First-principles data

tetragonal ThRh₂B₂C(100) surface (space group I4/mmm), 3.8 Å thick film by HSE06 hybrid DFT (remark: doubtful) -> N(E) within ~0.2 eV of EF 0.310 states/eV per atom
tetragonal BaPtIrGe₂ (space group I-4m2), neutral vacant Ir site (VIr), supercell size: 25 atoms by HSE06 hybrid DFT -> N(E) within ~0.4 eV of EF 0.328 states/eV per atom
tetragonal RuCuPt₃Al₂ (space group I4mm) by HSE06 hybrid DFT -> N(E) within ~0.4 eV of EF 0.441 states/eV per atom
trigonal Mo₂Al(10-11) surface (space group P-3m1), 4.4 Å thick film by r2SCAN meta-GGA -> N(E) within ~0.2 eV of EF 0.853 states/eV per atom